At the RPBE ΔSCF on r²SCAN+rVV10 geometries level, a C atom (in C6H18N3Ti; bonded to 3 H and N; one of 6 alike) of the adsorbed product of the step Ti(NMe2)4 → Ti(NMe2)3* + NMe2* on Ru(0001), with a quarter layer of O in hcp hollows (2×2) (coverage 0.99 per nm²) (remark: its lab check passed, but had no case like this; the product may have lower forms; the hole is probably overscreened in this small cell; a charge-transfer final state, so the main line may lie higher) shows a binding energy of the C 1s photoemission line (zero at the Fermi level, calibrated using one measured line) of 286.01 eV.
At the r²SCAN ΔSCF on r²SCAN+rVV10 geometries level, a C atom (bonded to H, O and C, and to O of the surface) of intact adsorbed MeCHO on amorphous HfO2 with 6.7 OH groups/nm² (coverage 0.84 per nm²) (remark: its lab check passed, but had no case like this; one small patch, and a learned potential made the glass; a bond of the surface opens) shows an E_B(C 1s) (adsorbate-free surface E_vac = 0, calibrated to one experimental line) of 292.40 eV.